Computed values

- RbGaThBr6 (#163): r²SCAN+rVV10 average Rb Bader charge 0.86 e, average Ga Bader charge 0.70 e, average Th Bader charge 2.45 e, average Br Bader charge -0.67 e
- TlEu2S3 (#164): r²SCAN+rVV10 average Tl Bader charge 0.60 e, average Eu Bader charge 1.66 e, average S Bader charge -1.31 e
- Nb2Pt2InAl (Pm): r²SCAN average Nb Bader charge 1.43 e, average Pt Bader charge -2.50 e, average In Bader charge 0.33 e, average Al Bader charge 1.80 e
- CaYRu4 (#216): r²SCAN average Ca Bader charge 1.29 e, average Y Bader charge 1.64 e, average Ru Bader charge -0.73 e
- La3Pd4Al4 (#71): r²SCAN average La Bader charge 1.42 e, average Pd Bader charge -2.13 e, average Al Bader charge 1.07 e
- Ca2AcPaSe6 (#146): r²SCAN+rVV10 average Ca Bader charge 1.51 e, average Ac Bader charge 2.04 e, average Pa Bader charge 2.22 e, average Se Bader charge -1.21 e
- RaAg6Se4 (#139): r²SCAN average Ag Bader charge 0.30 e, average Ra Bader charge 1.49 e, average Se Bader charge -0.82 e
- CaYbNBr (R3m): r²SCAN average Ca Bader charge 1.42 e, average Yb Bader charge 1.46 e, average N Bader charge -2.01 e, average Br Bader charge -0.86 e
- BaNi2F8 (#5): r²SCAN+U average Ba Bader charge 1.78 e, average Ni Bader charge 1.75 e, average F Bader charge -0.66 e
- Rb2KCmF6 (#14): r²SCAN average Rb Bader charge 0.91 e, average K Bader charge 0.89 e, average Bader charge of Cm 2.27 e, average F Bader charge -0.83 e
- Ca12Zn6Al (Im-3): r²SCAN average Ca Bader charge 1.22 e, average Zn Bader charge -1.89 e, average Al Bader charge -3.23 e
- GdOs2 (#194): r²SCAN average Gd Bader charge 1.51 e, average Os Bader charge -0.76 e